First-principles data

At the r²SCAN level, an O atom (bonded to 2 In and 2 Zn; 3.16 Å from the defect) at an O vacancy (charge 0; the missing O was bonded to 3 In and 1 Zn; nearest metals In at 1.5 Å, In at 2.0 Å, In at 2.4 Å, Zn at 2.5 Å and Zn at 3.1 Å) in non-crystalline InGaZnO4 (remark: such values missed their lab check; a learned potential made the glass) shows a ¹⁷O quadrupole coupling C_Q (eQV_zz/h) of 3.88 MHz and an electric field gradient asymmetry parameter of 0.75.